TM predicts that rhombohedral RbInO2 (#160) has a V/N of 15.6 Å³/atom.

WC gives trigonal MgCdZnO3 (#156) (external pressure of 10 GPa) a V/N of 12.3 Å³/atom.

GGA-PBEsol gives cubic PdCuIn2 (#225) a bulk modulus B of 115 GPa.

HSE gives cubic ZrAuCuSn (#216) a lowest q = 0 optical phonon frequency ν_opt (minus sign if imaginary) of 98.99 1/cm.

DFT-LDA gives rhombohedral CdPbSSe (#160) a harmonic average of the effective mass of holes over crystal directions of 0.585 mₑ.

LDA+U gives SrPbF6 (R-3m) (remark: without LO-TO splitting) a maximum zone-center phonon frequency (no LO-TO splitting) of 540 1/cm.

GGA-PBEsol predicts that tetragonal Pb2ZnSnTe4 (#99) has a V/N of 30.4 Å³/atom.

EAM (force field) predicts that tetragonal W5Mo4 (#139) (-2% equibiaxial strain in (100)) (remark: without LO-TO splitting) has a maximum zone-center phonon frequency (no LO-TO splitting) of 259 1/cm.